First-principles data

r2SCAN+rVV10 gives the reaction Si-CH3 + HCl → Si-Cl + CH4 of one molecule with one Si-CH3 bond in organosilicate glass (SiCOH) with CH3/Si = 2/3 (Si27C18O45H54 model) (at one 1.85 Å bond picked for a low product, with the attacked Si bonded to 3 O and 1 C, and the leaving C to 3 H and 1 Si at angles of 111°, 111° and 111° to the bond, with the molecule beside it, before it reacts) (remark: the glass is a bond-switching model) a separation between the Si under attack and the departing C of 1.84 angstrom, an internuclear distance r between the attacked silicon and the chlorine of the attacking molecule of 4.21 angstrom, a distance between the Cl of the molecule and the transferred H of 1.31 angstrom and a distance between the leaving C and the transferred H of 3.57 angstrom.
r2SCAN+rVV10 gives the reaction Si-C + H2O → Si-OH + H-C of one molecule with one Si-C bond in H-free amorphous silicon oxycarbide with 9 at.% C (Si42C10O64 model) (at one 1.87 Å bond picked as typical, with the attacked Si bonded to 2 O and 2 C, and the leaving C to 4 Si at angles of 101°, 105° and 127° to the bond, in the product) (remark: the glass is a bond-switching model) a separation between the Si under attack and the departing C of 3.21 angstrom, an internuclear distance r between the attacked silicon and the oxygen of the attacking molecule of 1.62 angstrom, a distance between the O of the molecule and the transferred H of 3.61 angstrom and a distance between the leaving C and the transferred H of 1.10 angstrom.